Computed values

DD-PBE0 predicts that ordered LiYI$_{0.5}$Br$_{3.5}$ (Cm) has a theoretical electronic band gap of 4.74 eV.